Computed values

Q: What does r2SCAN give for Sc2Se3 (scandium sesquiselenide) (R-3)?
A: The atomic volume is 24.5 Å³ per atom.